Formula, Symmetry, Case, Theory, T_N (fit to magnetic configurations) [K], expt.
CoF3, C2/c, transition: Néel, "PBE+U fit to orders, Monte Carlo", 484, CoF3 (perovskite): Néel temperature = 460 K